crystal; case; functional; remark; change in outward dipole moment per cell after the reaction step and removal of any gaseous product, relative to the surface before the step [e Å]
(2×1)-reconstructed Si(100) surface with one NH2/H pair on every dimer and all NH2 on the same side of the row; etch step (*Si)2(*SiH)Si(NH2) + HCl(g) → (*Si)(*SiH)SiCl(NH2) + *SiH (HCl breaking the Si-Si back bond), 1.18 nm² cell; r2SCAN+rVV10; -; -0.05
Si0.5Ge0.5(100)-(2×1), with one F on each dimer atom; etch step (*GeF)(*Si)2SiF + F2(g) → (*Si)2SiF2 + *GeF2 (F2 breaking the Si-Ge dimer bond), at the Si that starts bonded to F at 1.59, Si at 2.35, Si at 2.35 and Ge at 2.47 Å, whose 2.47 Å bond breaks, 1.22 nm² cell; r2SCAN+rVV10; one random arrangement of the alloy; -0.02
(101)-oriented α-cristobalite SiO2 with 4.9 single surface silanol groups per square nanometer; etch step (*CH2)SiF3 + HF(g) + NH3(g) → *CH3 + NH3(g) + SiF4(g) (HF breaking the last Si-C back bond, with NH3 as the proton's relay), 1.63 nm² cell; r2SCAN+rVV10; -; 0.12